First-principles data

We ran r2SCAN on Y2AuSn3 (space group Fmmm) and found that its principal component of the electric field gradient at the gold site is 8.45 ×10²¹ V/m², its Au-site field-gradient asymmetry parameter is 0.92, its modulus of the gold nuclear quadrupole coupling e²Qq/h is 112 MHz and its highest NQR transition frequency for Au is 63.3 MHz.
When ZrTiPt (space group Imma) is calculated with r2SCAN, the principal component of the electric field gradient at the platinum site is 2.60 ×10²¹ V/m² and the Pt-site field-gradient asymmetry parameter is 0.99.
When Ba₂Sr₃In₂ (space group C2/m) is calculated with r2SCAN, the principal component of the electric field gradient at the barium site is 3.68 ×10²¹ V/m², the Ba-site field-gradient asymmetry parameter is 0.18, the modulus of the barium nuclear quadrupole coupling e²Qq/h is 21.0 MHz, the highest NQR transition frequency for Ba is 10.6 MHz, the principal component of the electric field gradient at the indium site is -8.18 ×10²¹ V/m² and the In-site field-gradient asymmetry parameter is 0.92.
We ran r2SCAN on Hf₂AuAl₂ (space group C2/m) and found that its principal component of the electric field gradient at the gold site is 17.4 ×10²¹ V/m², its Au-site field-gradient asymmetry parameter is 0.18, its modulus of the gold nuclear quadrupole coupling e²Qq/h is 230 MHz and its highest NQR transition frequency for Au is 116 MHz.
We ran r2SCAN on La₂PtSn₄ (space group Amm2) and found that its principal component of the electric field gradient at the platinum site is -3.33 ×10²¹ V/m² and its Pt-site field-gradient asymmetry parameter is 0.36.
When Sc₂IrAu (space group P4/mmm) is calculated with r2SCAN, the principal component of the electric field gradient at the iridium site is 1.09 ×10²¹ V/m² and the Ir-site field-gradient asymmetry parameter is 0.36.
When Zr3AuN (space group Cmcm) is calculated with r2SCAN, the principal component of the electric field gradient at the gold site is 32.1 ×10²¹ V/m², the Au-site field-gradient asymmetry parameter is 0.59, the modulus of the gold nuclear quadrupole coupling e²Qq/h is 424 MHz and the highest NQR transition frequency for Au is 224 MHz.
When Ti₂Ni₉Ir (space group C2/m) is calculated with r2SCAN, the principal component of the electric field gradient at the iridium site is 11.1 ×10²¹ V/m² and the Ir-site field-gradient asymmetry parameter is 0.15.
We ran r2SCAN on Ti₂Pd₃Au (space group P4mm) and found that its principal component of the electric field gradient at the gold site is -18.9 ×10²¹ V/m², its Au-site field-gradient asymmetry parameter is 0.00, its modulus of the gold nuclear quadrupole coupling e²Qq/h is 250 MHz and its highest NQR transition frequency for Au is 125 MHz.
We ran r²SCAN+rVV10 on CsAuCl₄ (cesium tetrachloroaurate) (space group C2/c) and found that its principal component of the electric field gradient at the gold site is -2.78 ×10²¹ V/m² and its Au-site field-gradient asymmetry parameter is 0.71.
When SmPt₄In (space group F4̄3m) is calculated with r2SCAN, the principal component of the electric field gradient at the platinum site is -30.7 ×10²¹ V/m² and the Pt-site field-gradient asymmetry parameter is 0.00.
When CuHgUI₆ (space group C2) is calculated with r²SCAN+rVV10, the principal component of the electric field gradient at the mercury site is -20.5 ×10²¹ V/m² and the Hg-site field-gradient asymmetry parameter is 0.15.